Calculated properties

## the reaction CH2NH2* → CHNH2* + H* on Si-terminated hexagonal MoSi2(10-11)
harmonic transition-state theory on RPBE//rev-vdW-DF2 results
remark: the surface itself rearranges
log10 k_fwd (s⁻¹) at 200 °C: 5.4
log10 k_fwd (s⁻¹) at 300 °C: 6.7
log10 k_fwd (s⁻¹) at 400 °C: 7.7

## elementary step CHCHCH* → C2H2* + CH* on θ-CuAl2(001) with Al termination
harmonic transition-state theory on RPBE//rev-vdW-DF2 results
remark: a much lower path may exist
log10 k_fwd (s⁻¹) at 200 °C: -5.0
log10 k_fwd (s⁻¹) at 300 °C: -1.9
log10 k_fwd (s⁻¹) at 400 °C: 0.3
log₁₀(k_−1/s⁻¹), reverse step, per site with θ = 1 for each reacting adsorbate, T = 300 °C: -1.8

## loss of one O atom from adsorbed COOH to the Ni(111) surface, leaving COH* and O*
harmonic transition-state theory on rev-vdW-DF2 results
remark: this method missed its lab check on barriers
log10 k_fwd (s⁻¹) at 200 °C: 1.2
log10 k_fwd (s⁻¹) at 300 °C: 3.2
log10 k_fwd (s⁻¹) at 400 °C: 4.6
log₁₀(k_−1/s⁻¹), reverse step, per site with θ = 1 for each reacting adsorbate, T = 300 °C: 0.5

## the reaction NH2* → NH* + H* on Al-terminated γ-TiAl(110)
harmonic transition-state theory on rev-vdW-DF2 results
remark: this method missed its lab check on barriers
log10 k_fwd (s⁻¹) at 200 °C: 5.0
log10 k_fwd (s⁻¹) at 300 °C: 6.4
log10 k_fwd (s⁻¹) at 400 °C: 7.4
log₁₀(k_−1/s⁻¹), reverse step, per site with θ = 1 for each reacting adsorbate, T = 300 °C: -0.4

## loss of one H atom from adsorbed CHCHCHCHCHCH to the Rh(111) surface, leaving CHCHCHCHCHC* and H*
harmonic transition-state theory on optB88-vdW//rev-vdW-DF2 results
remark: the same calculation in rev-vdW-DF2 missed its lab check on barriers
log10 k_fwd (s⁻¹) at 200 °C: 9.1
log10 k_fwd (s⁻¹) at 300 °C: 9.9
log10 k_fwd (s⁻¹) at 400 °C: 10.4
log₁₀(k_−1/s⁻¹), reverse step, per site with θ = 1 for each reacting adsorbate, T = 300 °C: 8.0

## the reaction Zr(CH3NCH2)(N(CH3)2)* → Zr(N(CH3)2)* + CH3NCH2* on Si-terminated ZrSi2(021) (axes c < a < b)
harmonic transition-state theory on RPBE//rev-vdW-DF2 results
remark: the saddle has no imaginary mode on a rigid slab
log10 k_fwd (s⁻¹) at 200 °C: 2.3
log10 k_fwd (s⁻¹) at 300 °C: 4.2
log10 k_fwd (s⁻¹) at 400 °C: 5.5
log₁₀(k_−1/s⁻¹), reverse step, per site with θ = 1 for each reacting adsorbate, T = 300 °C: 3.7

## reaction Ni(iPr-dad)2* → Ni(CH3CH(CH3)NCHCHNC(CH3)CH3)(iPr-dad)* + H* on Al/Ni-terminated NiAl(110) precovered with 12.2 Al per nm², 1.64 nm² cell, iPr-dad: 1,4-diisopropyl-1,4-diazabutadiene
harmonic transition-state theory on rev-vdW-DF2 results
remark: this method missed its lab check on clean surfaces' barriers; may be too fast, as any rise to the separated fragments isn't counted
log10 k_fwd (s⁻¹) at 200 °C: 6.5
log10 k_fwd (s⁻¹) at 300 °C: 7.6
log10 k_fwd (s⁻¹) at 400 °C: 8.3
log10 of the reactive sticking coefficient at 300 °C: -0.9

## *CH2NCH2 → *CH2N + *CH2 on the Si-terminated (112) facet of tetragonal-phase WSi2
harmonic transition-state theory on RPBE//rev-vdW-DF2 results
remark: the surface itself rearranges
log10 k_fwd (s⁻¹) at 200 °C: -7.9
log10 k_fwd (s⁻¹) at 300 °C: -4.2
log10 k_fwd (s⁻¹) at 400 °C: -1.5
log₁₀(k_−1/s⁻¹), reverse step, per site with θ = 1 for each reacting adsorbate, T = 300 °C: -3.8

## loss of one F atom from adsorbed RuOF to the Ru(0001) surface, leaving RuO* and F*
harmonic transition-state theory on r2SCAN+rVV10//rev-vdW-DF2 results
remark: the same calculation in rev-vdW-DF2 missed its lab check on barriers
log10 k_fwd (s⁻¹) at 200 °C: 4.6
log10 k_fwd (s⁻¹) at 300 °C: 6.0
log10 k_fwd (s⁻¹) at 400 °C: 7.0
log₁₀(k_−1/s⁻¹), reverse step, per site with θ = 1 for each reacting adsorbate, T = 300 °C: 9.0

## loss of one F atom from adsorbed POF3 to the Mo(110) surface, leaving PF2O* and F*
harmonic transition-state theory on rev-vdW-DF2 results
remark: this method missed its lab check on barriers
log10 k_fwd (s⁻¹) at 200 °C: 12.7
log10 k_fwd (s⁻¹) at 300 °C: 12.7
log10 k_fwd (s⁻¹) at 400 °C: 12.7
log₁₀(k_−1/s⁻¹), reverse step, per site with θ = 1 for each reacting adsorbate, T = 300 °C: -0.3
log10 of the reactive sticking coefficient at 300 °C: 0.0

## the reaction Al(CH3)2F* → Al(CH3)F* + CH3* on Al/Rh-terminated RhAl(110)
harmonic transition-state theory on rev-vdW-DF2 results
remark: this method missed its lab check on barriers
log10 k_fwd (s⁻¹) at 200 °C: 12.9
log10 k_fwd (s⁻¹) at 300 °C: 12.9
log10 k_fwd (s⁻¹) at 400 °C: 12.9
log₁₀(k_−1/s⁻¹), reverse step, per site with θ = 1 for each reacting adsorbate, T = 300 °C: 11.0
log10 of the reactive sticking coefficient at 300 °C: 0.0

## reaction Ta(N(CH3)2)2(NH)* → Ta(N(CH3)2)2* + NH* on N-terminated ε-TaN(10-11)
harmonic transition-state theory on optB88-vdW//rev-vdW-DF2 results
remark: the same calculation in rev-vdW-DF2 missed its lab check on barriers; the saddle has no imaginary mode on a rigid slab; the barrier may be too low, as DFT didn't follow the whole path
log10 k_fwd (s⁻¹) at 200 °C: -0.2
log10 k_fwd (s⁻¹) at 300 °C: 2.1
log10 k_fwd (s⁻¹) at 400 °C: 3.7
log₁₀(k_−1/s⁻¹), reverse step, per site with θ = 1 for each reacting adsorbate, T = 300 °C: 6.5